First-principles data

Th₃O₄Te₂ [I4/mmm, No. 139] was studied in r2SCAN+rVV10, where its enthalpy of formation equals -3.36 eV/atom.
Within r2SCANh, EuAg7ZnIn7Te12Se4 [P1] is found to have an enthalpy of formation of -0.52 eV/atom.
Within r2SCAN+U, Mg₇GeV₁₅O₃₁(OH) [P1, No. 1] is found to have an enthalpy of formation of -2.60 eV/atom.
Within r²SCAN, V₅Ni₂Ge [Pmm2, No. 25] is found to have an enthalpy of formation of -0.23 eV/atom.